Calculated properties

We ran vdW-DF2 on a neutral Se vacancy in Cs2SeCl6 (Fm-3m) (36-atom cell, from the pure elements) (remark: doubtful: it includes the strain energy of another functional's geometry) and found that its formation energy E_f is 4.60 eV.